Simulation summary

When triclinic Ca2MgTl4Al2 [#1] is calculated with BEEF-vdW (remark: doubtful: it includes the strain energy of another functional's geometry), the ΔE vs. C2/m order is 11.00 meV/atom.